With DFT (r2SCAN), we obtain for terbium iron gallium germanide (Tb4FeGa6Ge6) (Im-3m) a heat of formation of -0.49 eV per atom.

With DFT (r2SCAN), we obtain for EuMg2As2 (P-3m1) a heat of formation of -1.15 eV per atom.

Calculations on Sr7Zr8SbB16O48 (P1) with r²SCAN0 yield a heat of formation of -3.13 eV per atom.

With DFT (r2SCAN), we obtain for spinel Sc2ZnS4 a heat of formation of -1.85 eV per atom.

With DFT (r2SCAN), we obtain for Cr5Si (P-3m1) a heat of formation of -0.08 eV per atom.

With r²SCAN+rVV10, we obtain for CdSe2O5 (C2/c) a heat of formation of -1.02 eV per atom. As measured, CdSe2O5 (phase not stated) has a formation enthalpy of -827.7 kJ/mol (298 K, approximate, derived from dissolution enthalpy, acid solution calorimetry).

With r²SCAN+rVV10, we obtain for silver bismuth platinum selenide (Ag18Bi5PtSe18) (P1) a heat of formation of -0.17 eV per atom.

Calculations on thallium indium sulfide (TlIn5S6) (P21/m) with DFT (r2SCAN) yield a heat of formation of -0.71 eV per atom.

Calculations on sodium lithium manganese oxide (NaLi2MnO4) (Pmn21) with r²SCAN+U yield a heat of formation of -1.93 eV per atom.

With DFT (PBEsol), we obtain for potassium strontium tantalum oxide (KSrTa2O6) (P4/mmm) a heat of formation of -2.90 eV per atom.

Calculations on Ag2ZnGeTe4 (I-42m) with DFT (r2SCAN) yield a heat of formation of -0.19 eV per atom.

Calculations on lithium copper silicide (Li2Cu3Si) (R-3m) with DFT (r2SCAN) yield a heat of formation of -0.20 eV per atom.